First-principles data

According to DFT (PBEsol), a 3-atom Mo nanocluster on OH- and H-functionalized Si(100)-(2×1) (one of each per dimer, all OH along one edge of the row) (lowest-energy isomer located, incl. any surface reaction) (remark: the same calculation in r2SCAN+rVV10 missed its lab check; an atom lies within the surface; it reacts with the surface, and a lower structure may well be missing) has an excess energy per atom relative to the bulk metal of 1.86 eV and an energy released per atom on forming the adsorbed cluster from free gas-phase atoms (positive if exothermic) of 5.26 eV.